DFT results

compound; symmetry; functional; result
Mg2As2O7; P21/c; r2SCAN; "self-trapped hole (STH) binding energy 0.95 eV; self-trapped hole (STH) level above Ev 2.40 eV; depth of the small hole polaron state localised on oxygen 2.40 eV"
CdSnF6; Pn-3, #201; r2SCAN+rVV10; "self-trapped hole (STH) binding energy 1.35 eV; self-trapped hole (STH) level above Ev 3.62 eV"
Cs2C2O4; Pbam; r2SCAN+rVV10; "self-trapped hole (STH) binding energy 1.20 eV; self-trapped hole (STH) level above Ev 3.03 eV"
Sb4Si3O12; I-43d, #220; r2SCAN; "self-trapped hole (STH) binding energy 0.45 eV; self-trapped hole (STH) level above Ev 1.39 eV"
ThGeO4; I41/amd, #141; r2SCAN; "self-trapped hole (STH) binding energy 0.42 eV; self-trapped hole (STH) level above Ev 1.66 eV"
LiClO4; Pnma, #62; r2SCAN; "self-trapped hole (STH) binding energy 1.34 eV; self-trapped hole (STH) level above Ev 3.12 eV"
BaPb9W10O40; I-4; r2SCAN; "self-trapped hole (STH) binding energy 0.36 eV; self-trapped hole (STH) level above Ev 1.10 eV"
K2S2O7; C2/c, #15; r2SCAN; "self-trapped hole (STH) binding energy 1.13 eV; self-trapped hole (STH) level above Ev 2.73 eV; depth of the small hole polaron state localised on oxygen 2.73 eV"